compound	space group	case	theory	result
MnPd15S16	C2/m	-	hybrid DFT (HSE06)	theoretical band gap 0.0 eV
CNi12Tm6Zn4	Im-3m	ISPIN = 1	DFT (r2SCAN)	energy of formation -0.5 eV per atom
Al3Nb2Sc	Cmmm	(131) facet	DFT (r2SCAN)	work function 4.3 eV
Sr2Pa2O7	P21	neutral O vacancy	DFT (r2SCAN)	change of the net moment by a vacancy 1.03 μB
BCTi2	P21/m	-	DFT (r2SCAN)	bulk modulus 204 GPa
K2Sc9Te10	P-3m1	-	r2SCAN+rVV10	bulk modulus 49 GPa
AgTe	Pmmn	-	r2SCAN+D4	net moment 0.0 μB per atom
CaGa3LaO7	Cmm2	-	DFT (r2SCAN)	energy of formation -2.7 eV per atom